DFT results

## HfCl4 adsorbed on θ-TaN(0001) whose next N layer is fully replaced by NH, coverage 1.12 per nm², intact
r²SCAN+rVV10 results
remark: an idealized termination
shortest Hf-N bond length between adsorbate and surface: 2.28 angstrom
shortest N-H···Cl hydrogen bond length, from surface H to acceptor Cl: 2.30 angstrom
largest Δd(Hf-Cl) on adsorption: 0.167 angstrom

## Hf(NH)F4 adsorbed on Hf/N-terminated HfN(100)
rev-vdW-DF2 results
remark: the program warned about an electronic state
minimum adsorbate–surface Hf–N distance: 2.39 angstrom
shortest adsorbate-surface Hf-Hf bond length: 3.25 angstrom
minimum adsorbate–surface F–Hf distance: 2.11 angstrom
minimum adsorbate–surface N–Hf distance: 2.08 angstrom
longest Hf-F bond length in the adsorbate: 2.20 angstrom
Hf–N bond distance in the adsorbate: 2.00 angstrom

## HfI4 on unpassivated TiN(100), coverage 0.86 per nm², intact
vdW-DF2 results
shortest Hf-N bond length between adsorbate and surface: 2.07 angstrom

## Hf(OiPr)4 adsorbed on β-Si3N4(0001) with 6.0 NH2 and 6.0 NH per nm², coverage 0.67 per nm², intact
r²SCAN+rVV10 results
shortest Hf-N bond length between adsorbate and surface: 2.40 angstrom
shortest N-H···O hydrogen bond length, from surface H to acceptor O: 2.02 angstrom
largest Δd(Hf-O) on adsorption: 0.061 angstrom
largest Δd(C-O) on adsorption: 0.014 angstrom